We ran LAK + Landauer transport on the Σ9 (552)/(-1-12)[1-10] asymmetric tilt grain boundary in fcc Rh (remark: the same calculation in r2SCAN missed its lab check) and found that its areal resistance is 0.397 fΩ m², its 1 − T̄ for electrons incident from the (552) grain (T̄ = mean transmission probability) is 47.5 %, its 1 − T̄ for electrons incident from the (1̄1̄2) grain (T̄ = mean transmission probability) is 48.3 % and its area-normalized Landauer conductance is 1.205 ×10¹⁵ S/m².

When an isolated system of one neutral oxygen atom and one neutral argon atom (lowest-lying state found, central collision (b = 0), energy in the centre-of-mass frame) is calculated with scalar-relativistic ωB97M-V (remark: not checked against measurements), the distance of closest approach r_0 at E = 1 eV is 1.990 Å, the distance of closest approach r_0 at E = 3 eV is 1.409 Å, the distance of closest approach r_0 at E = 10 eV is 1.153 Å, the distance of closest approach r_0 at E = 30 eV is 0.956 Å, the distance of closest approach r_0 at E = 100 eV is 0.748 Å and the distance of closest approach r_0 at E = 300 eV is 0.555 Å.